Computed values

β-silver telluride; HSE06; net magnetic moment μ 0.00 μB/atom
LaFe2PN (space group Cmcm, No. 63); r²SCAN; net magnetic moment μ 0.00 μB/atom